Calculated properties

At the DFT (r2SCAN) level, TcP3 (Pnma) shows an average lattice thermal conductivity κL at 300 K without isotope scattering (Boltzmann transport equation, r2SCAN) of 27.91 W/(m K) and a r2SCAN BTE 4ph share of heat-carrying phonon scattering at T = 300 K of 2 %.